Computed values

Sb2 cluster on Cu(111), non-reacted adsorption configuration | RPBE (remark: the same calculation in r2SCAN+rVV10 missed its lab check) | energy of the heaped or upright form less the flat-lying form 1.76 eV
cluster of 4 Ag atoms on a WSe<sub>2</sub> monolayer, non-reacted adsorption configuration | r2SCAN+rVV10 (remark: this method missed its lab check; the flat form may be barely stable, or a saddle) | energy of the heaped or upright form less the flat-lying form -0.14 eV
Pt_3 cluster on the clean TiN(100) surface, non-reacted adsorption configuration | r2SCAN+rVV10 (remark: this method missed its lab check) | energy of the heaped or upright form less the flat-lying form 0.10 eV
a 3-atom W cluster on monolayer WS2, unreacted with the surface | r2SCAN+rVV10 (remark: this method missed its lab check; rests on an intact structure that is metastable against reacting with the surface; the flat form isn't level) | energy of the heaped or upright form less the flat-lying form 0.08 eV
cluster of 4 tantalum atoms on an octahedrally coordinated (1T) HfS<sub>2</sub> monolayer, non-reacted adsorption configuration | rev-vdW-DF2 (remark: the same calculation in r2SCAN+rVV10 missed its lab check; rests on an intact structure that is metastable against reacting with the surface; the flat form isn't level) | energy of the heaped or upright form less the flat-lying form -0.53 eV
a 5-atom Fe cluster on monolayer MoS2, unreacted with the surface | DFT (PBEsol) (remark: the same calculation in r2SCAN+rVV10 missed its lab check; rests on an intact structure that is metastable against reacting with the surface; the flat form isn't level) | energy of the heaped or upright form less the flat-lying form -0.98 eV
Ir_4 cluster on the clean GaN(10-10) surface, non-reacted adsorption configuration | r2SCAN+rVV10 (remark: this method missed its lab check; a larger cell may hold a lower, longer shape; the flat form isn't level) | energy of the heaped or upright form less the flat-lying form 0.53 eV
Rh_2 on fully CH<sub>3</sub>-terminated Si(111) (one CH<sub>3</sub> on each top Si atom), non-reacted adsorption configuration | rev-vdW-DF2 (remark: the same calculation in r2SCAN+rVV10 missed its lab check; may include a change of the surface itself; a lower flat form between the capping groups may have been missed; rests on an intact structure that is metastable against reacting with the surface) | energy of the heaped or upright form less the flat-lying form -1.23 eV